Calculated properties

TiNiCu(1 1 0) surface [I4mm, #107], 6.6 Å film; DFT (PBE); density of states within about 0.2 eV of the Fermi level: 0.769 states/eV per atom
delta′-niobium nitride(10-10) surface [P63/mmc, #194], 10.3 Å film; DFT-LDA; density of states within about 0.2 eV of the Fermi level: 0.542 states/eV per atom
Hf5ZrN6(10-10) surface [P-62m, #189], 4.7 Å film; DFT (PBE); density of states within about 0.2 eV of the Fermi level: 0.661 states/eV per atom
LuNi4As2(0 0 1) surface [P42/mnm, #136], 7.4 Å film; DFT (PBEsol); density of states within about 0.2 eV of the Fermi level: 0.895 states/eV per atom
Au2Cu5 [C2/m, #12]; DFT (PBE); density of states within about 0.2 eV of the Fermi level: 0.277 states/eV per atom
ordered W0.5Mo0.5(0 1 0) surface [Cmmm, #65], 4.5 Å film; DFT (PBE); density of states within about 0.2 eV of the Fermi level: 1.029 states/eV per atom
ordered PtS0.5Se1.5 [Cm, #8]; DFT-LDA; density of states within about 0.2 eV of the Fermi level: 0.156 states/eV per atom
ordered Ta0.5Nb0.5Al3 [C2/m, #12]; DFT (PBEsol); density of states within about 0.2 eV of the Fermi level: 0.142 states/eV per atom
Ru2B3(10-10) surface [P63/mmc, #194], 5.0 Å film; DFT (PBEsol); density of states within about 0.2 eV of the Fermi level: 0.462 states/eV per atom
MgNSe3 [R-3]; PBEsol+D3(BJ); density of states within about 0.2 eV of the Fermi level: 0.166 states/eV per atom
FeCoSi4(11-20) surface [R-3m, #166], 7.5 Å film; DFT (PBEsol) (remark: doubtful); density of states within about 0.2 eV of the Fermi level: 0.639 states/eV per atom
CoNiSi4(1 0 1) surface [P4/mmm, #123], 9.2 Å film; DFT-LDA; density of states within about 0.2 eV of the Fermi level: 0.232 states/eV per atom
Fe3CoNi2(0 1 0) surface [C2/m, #12], 3.6 Å film; DFT (PBE); density of states within about 0.2 eV of the Fermi level: 1.376 states/eV per atom; spin polarisation near the Fermi level: -72.84 %; largest spin moment on one atom: 2.903 μB
TaWO4(1 0 0) surface [Cmmm, #65], 7.0 Å film; DFT (PBE); density of states within about 0.2 eV of the Fermi level: 0.673 states/eV per atom
Ni2GeSi [Pmc21], (010) surface, 5.7 Å film; r²SCAN+rVV10; density of states within about 0.2 eV of the Fermi level: 0.615 states/eV per atom
Cu3Au-type VPt3; LDA (VWN); density of states within about 0.2 eV of the Fermi level: 1.152 states/eV per atom; mean Fermi velocity: 2.537 10⁵ m/s; spin polarisation near the Fermi level: 73.97 %; largest spin moment on one atom: 1.294 μB; vs experiment: VPt3 (phase not stated): ordered moment 1 μB (for V, 1.7 K, atomically ordered)
rocksalt niobium carbide [Fm-3m, #225]; DFT (PBE); density of states within about 0.2 eV of the Fermi level: 0.373 states/eV per atom; mean Fermi velocity: 7.997 10⁵ m/s
TiNi2AuZn2 [P4mm, #99]; revPBE; density of states within about 0.2 eV of the Fermi level: 0.765 states/eV per atom
CoNiAl2 [Pmm2, #25]; r2SCAN meta-GGA; density of states within about 0.2 eV of the Fermi level: 0.538 states/eV per atom; mean Fermi velocity: 3.486 10⁵ m/s
Si3C [Imm2, #44]; DFT-LDA; density of states within about 0.2 eV of the Fermi level: 0.113 states/eV per atom
MnTiAsSb [P3m1], (11-20) surface, 5.6 Å film; DFT (PBEsol); density of states within about 0.2 eV of the Fermi level: 0.748 states/eV per atom; spin polarisation near the Fermi level: 21.92 %; largest spin moment on one atom: 3.618 μB
CaNi2Si2 [I4/mmm], (100) surface, 6.0 Å film; DFT-LDA; density of states within about 0.2 eV of the Fermi level: 0.534 states/eV per atom
Mn2FeSn(1 0 0) surface [Ama2, #40], 6.4 Å film; DFT (PBE) (remark: doubtful); density of states within about 0.2 eV of the Fermi level: 1.007 states/eV per atom
CoMnAs2(1 0 0) surface [Pmn21, #31], 6.9 Å film; DFT-LDA; density of states within about 0.2 eV of the Fermi level: 0.724 states/eV per atom; spin polarisation near the Fermi level: -16.15 %; largest spin moment on one atom: 3.353 μB
ZrGeSb(1 0 1) surface [P4/nmm, #129], 13.8 Å film; DFT-LDA; density of states within about 0.2 eV of the Fermi level: 0.355 states/eV per atom
L12 NbRu3(1 1 1) surface, 9.0 Å film; DFT (PBE); density of states within about 0.2 eV of the Fermi level: 1.062 states/eV per atom
ThAg2 [P6/mmm, #191]; DFT (PBEsol) (remark: doubtful); density of states within about 0.2 eV of the Fermi level: 0.545 states/eV per atom
Ti2Mo2CN(1 0 0) surface [I-4m2, #119], 4.2 Å film; r2SCAN meta-GGA; density of states within about 0.2 eV of the Fermi level: 0.650 states/eV per atom
Cu2SeTe [Pmm2], sheet, 1 layer; DFT-LDA (remark: doubtful); density of states within about 0.2 eV of the Fermi level: 0.364 states/eV per atom
Co3Si(0001) surface [P63/mmc, #194], 5.9 Å film; optB88-vdW; density of states within about 0.2 eV of the Fermi level: 1.730 states/eV per atom
LiFeAs [P4/nmm], (100) surface, 7.5 Å film; DFT (PBE) (remark: doubtful); density of states within about 0.2 eV of the Fermi level: 1.129 states/eV per atom
TiNiSi2 [Pmn21], (100) surface, 7.6 Å film; r2SCAN meta-GGA; density of states within about 0.2 eV of the Fermi level: 0.413 states/eV per atom